Calculated properties

IrYH$_{5}$ (Immm, No. 71) by DFT (r2SCAN) => D(E$_{F}$) 0.058 per eV per atom
Rh$_{4}$La$_{2}$P$_{3}$ (I-4m2, No. 119) by DFT (r2SCAN) => D(E$_{F}$) 0.28 per eV per atom